formula; symmetry; case; functional; remark; net magnetization [μB per atom]; expt.
Y₂Ir₂Co; Immm; at 10 GPa; PBEsol; -; 0.19; -
Fe₃Ge₂; R3̄m; spins 120° order; PBEsol; -; 0.00; Fe1.5Ge (alloy, Ni2In type, P63/mmc): saturation moment per atom = 0.84 μB
Mn₂AlIn; P4/mmm; -; PBEsol; -; 1.26; -
Mn4CoGe; Cmmm; -; r²SCAN; -; 1.87; -
BaMn₂NP; Cmcm; -; PBEsol; not the ground state; 0.49; -
TiMnFePt; Pmmm; -; MVS; doubtful; 1.22; -
L12 FePd₃; -; -0.8% uniaxial strain along [110]; r²SCAN; -; 1.11; unstrained FePd3 (Cu3Au type, Pm-3m): saturation moment per atom = 1 μB (approximate value)
PtNi₃; I4/mmm; spins alternating (100) planes; r²SCAN; -; 0.00; Ni0.75Pt0.25 (alloy): saturation moment per atom = 0.44 μB
Fe₃Pt₁₂Al; P4/mmm; +2.25% biaxial strain in the (001) plane, other dimensions held; r²SCAN; -; 0.34; -
MnHgTe₂; R3̄m; spins up-up-down-down; SCAN+rVV10; -; 0.00; -
IrNiPd4; Amm2; -; PBEsol; -; 0.32; -
MnCr2SiSe6; R3; +2% biaxial strain in the (0001) plane; LDA; -; 1.09; -
MnFeSn; Pnma; -2.4% biaxial strain in the (001) plane; PBEsol; -; 1.58; -
CrPt₄RhP; P4/mmm; -; PBEsol; -; 0.36; -
MnAu₆Ag₂; C2/m; +2.4% biaxial strain in the (100) plane; PBEsol; -; 0.47; -
CuFeS₂; I4̄; +4.5% uniaxial strain along [001]; HSE06; -; 0.00; -
Fe6Pt5Ni; Immm; +2% biaxial strain in the (100) plane; PBEsol; -; 1.60; -
Co₃Pt₂; P3̄m1; -1.5% biaxial strain in the (0001) plane; rSCAN; -; 1.13; -
Cr₂Br₇Cl; Cm; on the lattice of Mo2Br7Cl; PBEsol; -; 0.40; -
LaFe₄Al₈; I4/mmm; -2.25% biaxial strain in the (001) plane, other dimensions held; AM05; -; 0.41; -
CuCo₅; Cmmm; -; HSE06; doubtful: the cell isn't fully relaxed; 1.65; -
Mo₂TiVO₈; Cmmm; -; PBEsol; not the ground state; 0.10; -
Eu₂AuGe; Fm3̄m; +0.75% shear strain between [001] and [110]; LDA (VWN); -; 3.37; -
GdCuSTe; R3̄m; -; HSE06; -; 1.75; -
TiTe2; Pa-3; -; HSE03; -; 0.67; -
Ca₂Co₃Cd; R3̄m; -; PBEsol; -; 0.55; -
CrGeAl₂; I4/mmm; -; BEEF-vdW; -; 0.00; -
Mn₂CoS₂O₄; Cm; +1.6% uniaxial strain along [010], other dimensions held; LDA; -; 0.57; -
Fe3Pt; Pm-3n; spins up-up-down; HSE06; -; 0.79; Fe3Pt (Cu3Au type, Pm-3m): saturation moment per atom = 2.24 μB (0 K, ordered state)
NiTa₂O₆; Cmmm; -; LDA; not the ground state; 0.22; -
Mn2FeCoC4; I-4; on the lattice of Mn2FeCoN4; r²SCAN; -; 0.18; -
BaCo2Si; P63/mmc; -; LDA; -; 0.28; -